Computed values

Task: estimate the PBE result for ordered Ca0.5Sr0.5TiO3 (P4mm, no. 99).
Answer: frequency of the lowest Γ-point optical mode (negative values denote imaginary frequencies) 44.11 cm⁻¹, mean high-frequency relative permittivity 5.713, orientationally averaged refractive index in the long-wavelength limit 2.390 and birefringence (ne − no) -0.137

Task: estimate the r2SCAN result for ordered Sn0.5Ge0.5 (P6_3/mmc, no. 194) (at 6 GPa).
Answer: calculated bandgap 0.00 eV

Task: estimate the r2SCAN+D3(BJ) result for AlB3As4 (Imm2, no. 44) (at 1.5 GPa).
Answer: calculated bandgap 0.00 eV

Q: What does r2SCAN+rVV10 give for tungsten mononitride (P6_3mc, no. 186)?
A: The DOS near EF (about ±0.2 eV) is 0.648 states/eV per atom and the Fermi velocity averaged over the Fermi surface is 4.135 10⁵ m/s.